Computed values

Within GGA-PBEsol, Ag1 F1 (Fm-3m) (constrained to the NaF lattice) is found to have a computed energy gap of 0.00 eV. In the lab, unstrained Ag1 F1 (rocksalt, Fm-3m) shows a band gap of 2.8 eV (indirect).